DFT results

1. Fe5Ir3 [P4/mmm]: r2SCAN G 115 GPa, elastic modulus (E) 297 GPa
2. Ti2Si [I4/mcm]: r²SCAN with the coupling to phonons electronic heat capacity coefficient calculated with r2SCAN, after any correction for spin-orbit interaction 3.66 mJ/(mol K²)
3. Ba2(CN2)F2 [P-3m1, no. 164]: r2SCAN largest eigenvalue of κ_lat (r2SCAN, phonon BTE, T = 300 K) 2.49 W/(m K)
4. PrY3Zn2 [P2_1/m, no. 11]: r2SCAN volume per atom 26.8 A^3/atom
5. Ba4O3 (0001) [R-3m, no. 166]: r²SCAN+rVV10 electron work function 3.52 eV
6. Cs3Au6Tl5 [Immm, no. 71]: r2SCAN bandwidth of hyperbolic dispersion 0.00 eV, chroma C* 1.1, perceptual lightness L* 77, CIELAB red–green component -1, CIELAB yellow-blue coordinate b* -1, lowest plasma energy ħω_p over all polarisations 1.96 eV
7. lanthanum copper oxytelluride [P4/nmm, no. 129], temperature: 300: Boltzmann equation in the hybrid HSE06 average κ_L at room temperature (HSE06, BTE) 1.50 W/(m K), mean relative phonon linewidth at room temperature (BTE, HSE06) 6.45 %, relative coherence contribution to the lattice thermal conductivity at room temperature (BTE, HSE06) 8.80 %
8. Ba3Pb2BiO9 [P-1, no. 2]: r2SCAN E_f -1.95 eV atom⁻¹
9. Ba5Nb3O13 [P6_3/m, no. 176]: PBEsol G 22 GPa, elastic modulus (E) 59 GPa
10. Cu2GaBS4 [I-4, no. 82]: full matrix elements in PBEsol, on HSE06's bands electron mobility calculated with full electron–phonon matrix elements 180 cm² V⁻¹ s⁻¹
11. CaCuAs2 [Pnma, no. 62]: linear response in r²SCAN λ_ep 0.55
12. double perovskite LiLa2IrO6: r²SCAN with the gap of HSE06, with independent particles extinction coefficient k of the film at 193 nm 0.28, 193 nm refractive index (RI) of the film 2.63
13. ZrCoP [Pnma, no. 62], gap: HSE06, wavelength: 193, period: 100, width: 30, height: 150: an index that was given by hand (remark: with an index that was given by hand) wire grid polarizer contrast ratio at 193 nm 22.6 dB, 193 nm transmittance as a wire-grid polarizer 35 %, 193 nm refractive index (RI) of the film 1.88, extinction coefficient k of the film at 193 nm 2.65
14. schreibersite (triiron phosphide): r2SCAN E_f -0.26 eV atom⁻¹ [experiment: formation enthalpy -0.425 eV/atom (298 K)]
15. Mg2Ni2Sn [Immm]: G0W0@r²SCAN excited-electron lifetime at 2 eV from one-shot GW 7.7 fs, single-shot GW inelastic MFP of excited electrons at 2 eV 7.4 nm, single-shot GW inelastic MFP of excited electrons at 5 eV 2.23 nm, G0W0 quasiparticle lifetime of holes 2 eV below the Fermi level 3.6 fs, hole λ_inel (2 eV, G₀W₀) 0.5 nm
16. Ti3SnO [Cmcm, no. 63]: r²SCAN, with independent particles extinction coefficient k of the film at 193 nm 2.04, 193 nm refractive index (RI) of the film 1.49, thickness for OD 3 at 193 nm 53 nm
17. InGaS3 [Cmc21]: r²SCAN+rVV10, at 300 K with vibrations equilibrium volume at room temperature (r2SCAN + phonons) 22.52 A^3/atom
18. TlYSe2 [R-3m, no. 166], temperature: 300: HSE06 phonon thermal conductivity in the direction of highest conductivity at room temperature from HSE06 Boltzmann transport calculations 1.41 W/(m K), κ_L,avg (300 K, isotopically pure, BTE, HSE06) 1.20 W/(m K), τ_4ph⁻¹/τ_tot⁻¹ for heat-carrying phonons at room temperature (HSE06, Boltzmann equation) 23.7 %, phonon mean-free-path at a normalised accumulated thermal conductivity of 0.5 at room temperature (Peierls–Boltzmann equation, HSE06) 4.5 nm, aa component of the lattice thermal conductivity tensor at room temperature (phonon Boltzmann equation, DFT-HSE06) 1.41 W/(m K), lattice contribution to the thermal conductivity along b at room temperature (Boltzmann transport, HSE06 hybrid functional) 1.41 W/(m K)
19. Mg5SeS4 [I4/mmm]: HSE06 calculated band gap 3.51 eV
20. Ba2Sr2CaTi5O15 [Pm]: r2SCAN calculated Kane parameter E_p for the transition across the lowest direct bandgap 0.00 eV
21. nickel, double counting: fixed, kelvin: 600, wavelength: 555: r²SCAN+DMFT at 600 K with a fixed double counting, paramagnetic, from the conductivity under 0.5 eV ħω_p (DMFT, σ(ω) integrated from 0 to 0.5 eV) 6.03 eV
22. Cu2InBSe4 [I-4, no. 82]: r2SCAN calculated direct gap E_g^dir 0.95 eV
23. hafnium oxysulfide [P2_13, no. 198]: r²SCAN+rVV10 B_0 156 GPa
24. rock-salt strontium selenide: derived from AMSET without the carriers' screening of phonons (r²SCAN's bands fitted to HSE06's, with spin-orbit coupling), and from the phonons' Boltzmann equation (r²SCAN+rVV10) peak p-type ZT at 600 K with the lattice thermal conductivity scaled from 300 K 0.0317